First-principles data

Calculations on AlB3N3P (Cm) (-1.5% strain along [001], no Poisson relaxation) with DFT (LDA) yield a density of states within about 0.4 eV of the Fermi level of 0.100 states/eV per atom, an energy relative to the unstrained cell of -18.37 meV/atom and a uniaxial stress, positive in tension of 1.843 GPa.
Calculations on Sn2Si4CGe5 (P3m1) with DFT-PBE yield a density of states within about 0.4 eV of the Fermi level of 0.139 states/eV per atom.